Within HSE06 ΔSCF on r²SCAN+rVV10 geometries, a surface Hf atom (bonded to 6 O and H; 1.2 Å below the adsorbate-free surface's top heavy atom) beside intact adsorbed SiH4 on pristine (001) facet of m-HfO2 (at a coverage of 0.95/nm²) (remark: its lab check passed, but had no case like this; the surface is metastable, as it has a lower form; its calibration, in a metal, may not carry over; at best metastable, as a reacted form is lower; a bond of the surface opens; less sure for a transition metal in a compound) is found to have a Hf 4f7/2 core ionization energy (relative to the vacuum level of the surface with no adsorbate, calibrated using one experimental peak) of 22.17 eV.